DFT results

## LaBiAl2O6 [I4mm]
MACE-MPA-0 (machine-learned potential) results
remark: doubtful: the cell and its end members may not have kept one structure
mixing enthalpy with respect to P4mm BiAlO3 and P4mm LaAlO3: 26.99 meV per atom